Computed values

| Compound | Space group | Case | Method | Remark | Result |
|---|---|---|---|---|---|
| Cu2Ag | Fd-3m | - | rMS-RPBEl | - | density of states within about 0.4 eV of the Fermi energy 0.314 states/eV per atom |
| W5Nb2C7 | P-6m2 | B_C (site 2 of 4), doped with 4.76% boron | r²SCAN | - | density of states within about 0.4 eV of the Fermi energy 0.386 states/eV per atom |
| Mo3V3B4 | C2 | Zr_V (12-fold site), 1 in every 9 substituted | r²SCAN | - | density of states within about 0.4 eV of the Fermi energy 0.411 states/eV per atom |
| InPdU | P-62m | Ni_Pd (next to 6 In and 3 U), doped with 16.7% nickel | HSE | - | density of states within about 0.4 eV of the Fermi energy 0.458 states/eV per atom; near-EF spin polarization 13.90 %; total magnetization of the cell 13.99 μ_B; maximum local spin moment 2.067 μ_B |
| VTiC | I-4m2 | - | LDA | - | density of states within about 0.4 eV of the Fermi energy 0.639 states/eV per atom |
| Cu2ZnO4 | R3m | - | SOGGA | - | density of states within about 0.4 eV of the Fermi energy 0.721 states/eV per atom |
| 1T-TiSe2 | P-3m1 | Fe substituting for Ti, 1 in 9 | LDA | - | density of states within about 0.4 eV of the Fermi energy 0.442 states/eV per atom; near-EF spin polarization -17.82 %; total magnetization of the cell 1.319 μ_B; maximum local spin moment 1.431 μ_B |
| InNb2Hf2 | I4/mmm | Mg_In, 1 in every 5 substituted | HISS | - | density of states within about 0.4 eV of the Fermi energy 0.698 states/eV per atom |
| TiTa2Si3C6 | P3m1 | neutral Ti_Ta (site 1 of 2), 36-atom supercell | HSE | - | density of states within about 0.4 eV of the Fermi energy 0.251 states/eV per atom |
| Ag6Zn5Li3 | Amm2 | - | revTPSS | - | density of states within about 0.4 eV of the Fermi energy 0.285 states/eV per atom |
| Mo4Cr3 | P6/mmm | neutral Cr vacancy, 28-atom cell | LDA | - | density of states within about 0.4 eV of the Fermi energy 1.064 states/eV per atom |
| W4V5 | P-3m1 | Nb_W (next to 8 V), 1 in every 16 substituted | HSE | - | density of states within about 0.4 eV of the Fermi energy 0.764 states/eV per atom |
| Al4CuRu | I4/mmm | - | GGA-PBEsol | - | density of states within about 0.4 eV of the Fermi energy 0.466 states/eV per atom |
| InNi8Sc3 | R3m | - | HSE12 | - | density of states within about 0.4 eV of the Fermi energy 0.494 states/eV per atom |
| GaZn2Nb | P4/mmm | - | r2SCAN+SOC | - | density of states within about 0.4 eV of the Fermi energy 0.211 states/eV per atom |
| tungsten diarsenide | C2/m | Ir_W, 1 in every 12 substituted | HSE | - | density of states within about 0.4 eV of the Fermi energy 0.271 states/eV per atom |
| Ni12WRe2 | I4/m | - | HISS+SOC | - | density of states within about 0.4 eV of the Fermi energy 0.442 states/eV per atom |
| KNi2Te2 | Fmmm | - | r²SCAN | - | density of states within about 0.4 eV of the Fermi energy 0.983 states/eV per atom |
| ZnPb3Se4 | Pm-3m | - | TASK | doubtful | density of states within about 0.4 eV of the Fermi energy 0.123 states/eV per atom |
| A15 AuV3 | - | Re_V, 1 in every 24 substituted | LDA | - | density of states within about 0.4 eV of the Fermi energy 1.387 states/eV per atom; near-EF spin polarization 2.73 %; total magnetization of the cell 5.25 μ_B; maximum local spin moment 0.412 μ_B |
| Nb2MoSe6 | P-1 | neutral Nb-on-Mo antisite, 36-atom cell | GFN1-xTB (tight binding) | doubtful: it relaxed to a cell whose proportions differ from the given one's by over 8% | density of states within about 0.4 eV of the Fermi energy 0.723 states/eV per atom |
| Sn6InCu3Au2 | P-3m1 | neutral v_Sn (site 2 of 3), 36-atom supercell | HSE | - | density of states within about 0.4 eV of the Fermi energy 0.334 states/eV per atom |
| TaSiC2 | Cm | - | GGA-PBEsol | - | density of states within about 0.4 eV of the Fermi energy 0.322 states/eV per atom |
| TiCoAl4 | Amm2 | neutral Ti vacancy, 36-atom cell | r²SCAN | - | density of states within about 0.4 eV of the Fermi energy 0.500 states/eV per atom |
| Y2SiS | I41/amd | neutral v_Y, 32-atom supercell | r²SCAN | - | density of states within about 0.4 eV of the Fermi energy 0.380 states/eV per atom |
| TaNb5Ir2 | P-4m2 | - | r²SCAN | - | density of states within about 0.4 eV of the Fermi energy 0.660 states/eV per atom |
| Sc2Si3 | Fdd2 | Zr_Sc, 1 in every 12 substituted | GGA-PBEsol | - | density of states within about 0.4 eV of the Fermi energy 0.377 states/eV per atom |
| IrO2 | P42/mnm | Re substituting for Ir, 1 in 8 | r2SCAN+SOC | - | density of states within about 0.4 eV of the Fermi energy 0.419 states/eV per atom; maximum local spin moment 0.865 μ_B; magnitude of the largest atomic orbital magnetic moment 0.035 μ_B |
| ordered Hf0.5Zr0.5C | P3m1 | Sc_Zr (site 2 of 3), 1 in every 9 substituted | LDA | - | density of states within about 0.4 eV of the Fermi energy 0.170 states/eV per atom |
| Co3Si | I4/mcm | Ga_Si, 1 in every 8 substituted | GGA-PBEsol | - | density of states within about 0.4 eV of the Fermi energy 1.297 states/eV per atom; near-EF spin polarization -36.95 %; total magnetization of the cell 19.33 μ_B; maximum local spin moment 0.997 μ_B |
| Ca2AuCuP2 | P-6m2 | - | HSE | doubtful: the average over energy may be far from the value at the Fermi level itself, and can even change the other way | density of states within about 0.4 eV of the Fermi energy 0.145 states/eV per atom |
| AgTi2 | I4/mmm | Fe_Ti, 1 in every 18 substituted | r2SCAN+rVV10 | - | density of states within about 0.4 eV of the Fermi energy 0.715 states/eV per atom; near-EF spin polarization 0.19 %; total magnetization of the cell 4.486 μ_B; maximum local spin moment 3.132 μ_B |